Calculated properties

crystal	symmetry	case	theory	result
monoclinic Ba4Se2IBr	#10	-	r2SCAN+rVV10	wavelength of the reflectance dip 560 nm; R_min at the reflectivity dip 2 %
triclinic C17H14N2O3	#2	-	DFT-HSE06	theoretical direct band gap 2.94 eV; theoretical E_g (with SOC) 2.95 eV
monoclinic Y2PtSi	#11	-	DFT-r2SCAN	spectral width of the indefinite-permittivity range 0.00 eV; average interband contribution to Im(ε) in the 800–2500 nm range 28
monoclinic KIn2F8	#12	-	DFT-r2SCAN	electron mass parallel to the c-axis 0.98 mₑ; conduction-band effective mass along the bc-plane normal 20 mₑ; electron effective mass along b 30 mₑ
trigonal Rb3AcU2O9	#164	-	r2SCAN+SOC	valence-band spin splitting Δ_v 0.00 meV; valence-band linear Rashba/Dresselhaus spin-splitting coefficient 0.00 eV Å; conduction-band spin splitting 0.00 meV; spin-splitting parameter α of the conduction band 0.00 eV Å
monoclinic K3Mg2AsO6	#12	-	DFT-r2SCAN	electron effective mass along a direction 5° from [100] 0.43 mₑ; electron effective mass along b 0.46 mₑ; electron m* at 5° relative to the a–b plane normal 0.55 mₑ
C6H4BrCu2N5	Cc	-	r2SCAN+rVV10	per-atom electron population of the occupied H(1s) states 0.6; H 1s-band center vs. VBM (occupied states) -7.16 eV; per-atom electron population of the occupied Br(4p) states 5.6; Br 4p-band center vs. VBM (occupied states) -3.02 eV
hexagonal Y3Co8Sn4	#186	-	DFT-r2SCAN	per-atom electron population of the occupied Y(4d) states 2.2; Y 4d-band center vs. E_F (occupied states) -2.23 eV; per-atom electron population of the occupied Co(3d) states 7.8; Co 3d-band center vs. E_F (occupied states) -2.40 eV; per-atom electron population of the occupied Sn(5s) states 1.4; Sn 5s-band center vs. E_F (occupied states) -8.24 eV
triclinic Pb2IrBr8	#2	-	r2SCAN+rVV10	E_hull 61 meV/atom; cohesive energy of the solid 2.99 eV/atom; crystal density 5.80 g/cm3; energy of formation including the spin-orbit interaction -0.619 eV/atom
triclinic Ba2As6O11	#2	-	r2SCAN shifted to the HSE06 gap	lowest photon energy with direct absorption coefficient α_dir ≥ 1 μm⁻¹ 4.59 eV; theoretical offset of the absorption onset above the band gap 0.10 eV; lowest photon energy with direct absorption coefficient α_dir ≥ 10 μm⁻¹ 4.93 eV; direct optical absorption coefficient α at λ = 589 nm 0.00 per μm; theoretical maximum power conversion efficiency of a 0.5 μm thick solar cell from direct absorption 0.0 %
La2Pt2Ag3	C2/m	-	DFT-r2SCAN	elastic stiffness C44 37.1 GPa; elastic stiffness C55 27.9 GPa; elastic stiffness C66 29.9 GPa; elastic stiffness C15 -5.9 GPa; elastic stiffness C25 7.9 GPa; elastic stiffness C35 -5.8 GPa
monoclinic Cu2F3	#15	-	DFT-HSE06	theoretical band gap in one spin channel 3.72 eV
tetragonal Y2Pt4Ga3Al	#115	-	DFT-r2SCAN	per-atom electron population of the occupied Y(4d) states 1.9; Y 4d-band center vs. E_F (occupied states) -2.80 eV; per-atom electron population of the occupied Pt(5d) states 9.0; Pt 5d-band center vs. E_F (occupied states) -3.89 eV; per-atom electron population of the occupied Ga(4s) states 1.2; Ga 4s-band center vs. E_F (occupied states) -7.26 eV
tetragonal Sn2SbSe	#123	121Sb Mössbauer spectrum	r2SCAN+rVV10	δ(Sb) relative to InSb -1.02 mm/s; quadrupole coupling eQV_zz at the Sb site 0.69 mm/s
orthorhombic Pt2ZnIn2	#71	-	DFT-r2SCAN	mean atoms-in-molecules (AIM) basin volume for Pt 21.7 Å3; mean atoms-in-molecules (AIM) basin volume for Zn 12.8 Å3; mean atoms-in-molecules (AIM) basin volume for In 17.5 Å3
orthorhombic ZrTiPd	#38	-	DFT-r2SCAN	smallest titanium–titanium separation d_min 2.55 Å; shortest Ti–Pd bond length 2.56 Å; smallest palladium–palladium separation d_min 2.66 Å; shortest Zr–Pd bond length 2.96 Å